First-principles data

Calculations on V_O with added N near the a-HfO2/a-InGa3Zn2O8 interface (0.1 Å from interface 2 on the amorphous HfO2 side) with HISS (remark: one site in one model; a metastable level in HSE06; includes a wider rearrangement of the stack; the same calculation in HSE06 missed its lab check) yield a transition level above valence band of amorphous InGa3Zn2O8 (+3/+2) of 2.45 eV and a transition level above valence band of amorphous InGa3Zn2O8 (+2/+1) of 2.57 eV.
With HISS, we obtain for oxygen vacancy near the a-Al2O3/a-InGa3Zn2O8 interface (3.2 Å from interface 1 in a-Al2O3, coordinated by 4 Al) (remark: one site in one model; one charge is only metastable; a lower structure may be missing; the same calculation in HSE06 missed its lab check) a transition level above valence band of amorphous InGa3Zn2O8 (+2/+1) of 4.88 eV and a transition level above valence band of amorphous InGa3Zn2O8 (+2/0) of 4.71 eV.